{"compound": "polar orthorhombic (Pca21) Hf0.75Zr0.25O2 with Y on 12.5% of the cation sites and compensating vacancies on 3.12% of the O sites", "system": "stress-free, one quasi-random Hf21Zr7Y4O62 cell", "method": "HSE06 hybrid DFT", "remark": "not checked against measurements", "calculated E_gap (counting any defect levels) [eV]": 5.44}
{"compound": "the reaction H2O2* → 2 OH* on Rh(111) precovered with 2.5 Me-amd per nm²", "system": "1.57 nm² cell, Me-amd: N,N'-dimethylacetamidinate", "method": "optB88-vdW//rev-vdW-DF2", "remark": "the same calculation in rev-vdW-DF2 missed its lab check on clean surfaces' barriers; the clean surface's value is doubtful; the clean surface's cell may differ in width", "change in transition-state energy from the clean surface, with both energies relative to the gas [eV]": -0.26}
{"compound": "neutral hydrolysis of the B–O bond of the borosilicate glass model cluster B(OH)2–OSi(OH)3 in water", "system": "extra explicit H2O: 6, medium: pure water, mechanism: associative", "method": "LC-ωPBE-D3(BJ)/SMD//B3LYP-D4", "remark": "this method missed its lab check", "Gibbs free energy change from the separated reactants to the product complex at 25 °C [kJ/mol]": 11.2}
{"compound": "TaP", "space_group": "No. 109", "system": "freestanding 1.83-nm-thick (100)-oriented thin film, 11-atomic-layer-thick film", "method": "r2SCAN meta-GGA", "remark": "not checked against measurements; magnetic here, unlike the bulk, perhaps spuriously", "formation energy per atom relative to the parent bulk crystal at 0 K [eV atom⁻¹]": 0.313, "excess energy normalized by the nominal surface area at 0 K [J m-2]": 2.91}
{"compound": "baddeleyite-type HfO2", "system": "nearest-neighbor Si_Hf–Sc_Hf pair, charge 0, spin 1/2, about C1 symmetry, nucleus: Sc with 6 O at 2.05 to 2.27 Å, part of the defect, 3.04 Å from the atom with the most spin", "method": "PBEsol on HSE06 geometries", "remark": "transition-metal guests' couplings missed their lab check; a lower, rearranged state exists", "isotropic ⁴⁵Sc hyperfine coupling constant A_iso [MHz]": 1.04, "anisotropic hyperfine constant b of ⁴⁵Sc (A∥ = a + 2b) [MHz]": 0.91}
{"compound": "amorphous Ga-Zn-O with Ga:Zn = 1:5", "system": "Zn atom (bonded to 4 O; 2.71 Å from the defect) (the lower in shift of 2 such) at an O vacancy (charge +2; the missing O was bonded to 1 Ga and 2 Zn; nearest metals Ga at 2.4 Å, Zn at 2.7 Å, Zn at 2.7 Å, Zn at 2.7 Å and Zn at 2.8 Å)", "method": "r2SCAN meta-GGA", "remark": "not checked against measurements; a learned potential made the glass; without the cell's charged background, about 0.2 eV higher per unit of positive charge; with the core hole its sign may differ", "initial-state contribution to the Zn 1s binding energy shift from the average over Zn atoms in the defect-free film [eV]": -0.45, "initial-state Zn 1s core-level binding energy shift relative to the same atom in the defect-free structure [eV]": -0.36}
{"compound": "non-crystalline In–Ga–Zn oxide with [In]:[Ga]:[Zn] = 2:1:2", "system": "O atom (bonded to 1 In, 1 Ga and 1 Zn; 2.91 Å from the defect) at interstitial H (charge -1; as H on metal; nearest metals Ga at 1.7 Å, In at 1.8 Å, Zn at 3.0 Å, In at 3.0 Å and Zn at 3.1 Å)", "method": "HSE06 on r²SCAN geometries", "remark": "such values missed their lab check; a learned potential made the glass; usually not the lowest form at this charge; includes a lasting rearrangement of the glass", "¹⁷O NMR quadrupolar coupling parameter C_Q [MHz]": 5.88}
{"compound": "clean Ru(0001)", "system": "surface Ru atom (bonded to 9 Ru, and to 2 C of the adsorbate; 0.2 Å above the adsorbate-free surface's top heavy atom; one of 2 alike) beside intact adsorbed dicobalt hexacarbonyl tert-butylacetylene, surface coverage 0.63 nm⁻²", "method": "r²SCAN on r²SCAN+rVV10 geometries", "remark": "partly dissociated, with a bond stretched by over 18%", "Ru Bader charge (ground state) [e]": 0.14, "Bader charge on core-ionised Ru, counting the hole's positive charge [e]": -0.16}
{"compound": "amorphous In-Ga-O with In:Ga = 1:5", "system": "O atom (bonded to 3 Ga; 2.85 Å from the defect) at interstitial H (charge -1; as a hydroxyl; nearest metals Ga at 2.6 Å, Ga at 2.6 Å, Ga at 2.8 Å, Ga at 2.8 Å and In at 3.0 Å)", "method": "LAK on r²SCAN geometries", "remark": "such values missed their lab check; a learned potential made the glass; the structure isn't a minimum in HSE06; metals trap two of the electrons, and in HSE06 such forms are almost never as stable as charge +1; includes a lasting rearrangement of the glass", "¹⁷O NMR quadrupolar coupling parameter C_Q [MHz]": 5.81}
{"compound": "fluorinated bixbyite In2O3(111), with 10.1 F per nm²", "system": "etch step HCl(g) → Cl (on 1 In) + H (on 1 O) (HCl splitting its H-Cl bond, starting over In and O), 1.78 nm² cell", "method": "r²SCAN+rVV10", "remark": "the surface has many forms, and lower ones may exist", "zero-point energy contribution to the adsorption energy prior to reaction [eV]": 0.05, "ZPE(product) − ZPE(separated reactants) [eV]": 0.14}
{"compound": "oxygen vacancy in amorphous Sn–Zn–O (Sn:Zn = 2:1)", "system": "averaged across sites, E_F at the CBM, relative to half the O2 energy", "method": "HSE06 (relaxed in HSE06)", "remark": "a learned potential made the glass; not checked against measurements", "formation energy of the defect in the +2 charge state [eV]": 2.52}
{"compound": "the aqueous cleavage of the Ge-Ge bond of Ge(GeH3)(OH)2-GeH3 (a cluster model of germanium) by water", "system": "1 further explicit water, in pure water, direct path with no adduct", "method": "r²SCAN-D4/SMD//B3LYP-D4", "remark": "this method missed its lab check", "ΔG of the reactant complex vs. separated reactants (25 °C) [kJ/mol]": 9.3, "ΔG_TS (relative to separated reactants, Ge-O formation, Ge-Ge cleavage, H transfer, T = 25 °C) [kJ/mol]": 146.0, "Gibbs free energy change from the separated reactants to the product complex at 25 °C [kJ/mol]": 4.7}